GaVO4 [P3_121] by r²SCAN => net moment 0.00 μB per atom